First-principles data

Within vdW-DF2, TiCl₄ adsorbed on TiN(111) with F occupying all sites of the next N layer (1.08 intact molecules per nm²) (remark: not checked against measurements; an idealized termination) is found to have an adsorption energy (negative if bound) of -0.40 eV.